formula & symmetry & method & density of states within about 0.4 eV of the Fermi energy [states/eV per atom] & max. Γ phonon freq. (computed cell) [cm⁻¹] \\
\hline
Ca$_{2}$Rh$_{6}$GaSnGe$_{2}$ & P-6m2 & HSE06 hybrid DFT & 0.313 & 330.5 \\